Pb2Bi2O4Te (I4/mmm, #139) | r2SCAN+rVV10 | formation energy -1.13 eV atom⁻¹